Task: estimate the hybrid DFT (HSE06) result for the (Ge_Al–S_N) defect complex in aluminum nitride (AlN) (charge -1, spin 1/2, about Cs symmetry, nucleus: Al with 4 N at 1.89 to 1.92 Å and 1 Ge at 2.58 Å, 2.58 Å from the atom with the most spin, mean of 2 alike).
Answer: aluminum-27 nuclear quadrupole coupling eQV_zz/h 1.72 MHz, EFG asymmetry parameter η 0.78, Voronoi spin population of the atom 0.062 electrons, integrated s spin density inside the atomic PAW sphere 0.001 electrons, spin-up minus spin-down p occupation in the atom's PAW sphere 0.011 electrons and d contribution to the site's PAW-sphere spin magnetisation 0.010 electrons